Computed values

1. boron nitride (BN) [P-6m2]: rev-vdW-DF2 cell parameter a 2.511 Å, c lattice constant 6.478 Å, density ρ 2.331 g cm⁻³, mean nearest-neighbor separation 1.449 Å, average spacing between neighboring layers 3.239 Å; vs measured: a = 2.504, c = 6.674 Å (α-BN, graphite type); BN (amorphous): density = 2.28 g/cm³
2. lutetium orthoaluminate (LuAlO3) [R3m], substitutional Zn on the Lu site, on 1 of 7 sublattice sites: PBE cell parameter a 3.348 Å, c lattice constant 17.72 Å, mean distance between the dopant and its 6 nearest neighbours 2.175 Å, volumetric strain based on volume per atom -1.809 %